{"formula": "tetragonal LaRu₂SiAs", "sg": "No. 107", "case": "(001) in-plane biaxial strain of +1%, no out-of-plane cell relaxation", "xc": "DFT-r2SCAN", "minimum optical phonon frequency ω_min at the Γ point (imaginary modes negative) [cm^-1]": 108.5}
{"formula": "monoclinic Cs₂PbBr₄", "sg": "No. 12", "case": "(010) plane strained biaxially by -2%", "xc": "DFT-r2SCAN", "minimum optical phonon frequency ω_min at the Γ point (imaginary modes negative) [cm^-1]": 31.84, "average electronic part of the relative permittivity": 3.410, "n∞ (orientational average)": 1.847}
{"formula": "monoclinic MgAu₂F₈", "sg": "No. 12", "case": "(001) plane strained biaxially by -4.5%", "xc": "HSE06+D3(BJ)", "minimum optical phonon frequency ω_min at the Γ point (imaginary modes negative) [cm^-1]": -41.20}
{"formula": "NiAs-type barium oxide", "case": "under uniaxial strain of +2.4% in the [11̄00] direction, other dimensions fixed", "xc": "PBEsol+D3(BJ)+SOC", "minimum optical phonon frequency ω_min at the Γ point (imaginary modes negative) [cm^-1]": 82.59}